{"compound": "tetragonal MgTaPd6", "space_group": "P4/mmm, no. 123", "method": "DFT-PBEsol", "remark": "without LO-TO splitting", "highest zone-center phonon frequency [cm-1]": 261}
{"compound": "tetragonal TiNb2WCo2", "space_group": "I4mm, no. 107", "system": "+3% biaxial strain parallel to (001)", "method": "DFT-PBEsol", "density of states within about 0.4 eV of the Fermi level [states/eV per atom]": 1.151, "energy relative to the unstrained cell [meV/atom]": 30.33, "mean in-plane stress, positive in tension [GPa]": 10.67}
{"compound": "orthorhombic germanium monosulfide", "method": "DFT (r2SCAN)", "mean electron effective mass [m_e]": 0.29}
{"compound": "cubic Na3VTe4", "space_group": "I-43m, no. 217", "method": "DFT (r2SCAN)", "bulk modulus [GPa]": 19}
{"compound": "triclinic Cu3AgPb2Te6", "space_group": "P1, no. 1", "system": "+1.5% uniaxial strain parallel to [001]", "method": "SevenNet-0 (machine-learned potential)", "energy relative to the unstrained cell [meV/atom]": 0.232, "uniaxial stress, positive in tension [GPa]": 0.152}
{"compound": "monoclinic Ir3TiAl4", "space_group": "P2/m, no. 10", "method": "DFT (r2SCAN)", "mean distance from the Ti site to its 12 nearest neighbours [Å]": 2.799}
{"compound": "orthorhombic ordered In0.5Ga0.5Te", "space_group": "I222, no. 23", "system": "at p = 2 GPa", "method": "DFT-PBEsol", "volume [Å³/atom]": 26.8}
{"compound": "rhombohedral LaFCl2", "space_group": "R3m, no. 160", "method": "rev-vdW-DF2", "remark": "doubtful: the pseudopotential, basis or grid may have caused an error", "mean electron effective mass [m_e]": 2.12}
{"compound": "PbCdSnS3", "space_group": "P3m1", "method": "PET-OMAD-S (machine-learned potential)", "shear modulus (Hill average) [GPa]": 25.76, "Young's modulus (Hill average) [GPa]": 67.95, "elastic constant C11 [GPa]": 92.16, "elastic constant C12 [GPa]": 47.04, "elastic constant C13 [GPa]": 48.13, "elastic constant C33 [GPa]": 92.21}
{"compound": "orthorhombic MnFeCo6", "space_group": "Cmmm, no. 65", "method": "DFT-PBEsol", "remark": "doubtful", "lattice constant a [Å]": 4.910, "lattice constant b [Å]": 13.78, "lattice constant c [Å]": 2.446, "density [g/cm³]": 9.317, "mean distance to the nearest neighbour [Å]": 2.439}
{"compound": "cubic InTi4NiSe8", "space_group": "F-43m, no. 216", "method": "optB88-vdW", "net magnetic moment [μB/atom]": 0.14}
{"compound": "Zr6RuRh", "space_group": "I4/mmm", "method": "BLYP", "volume [Å³/atom]": 21.1}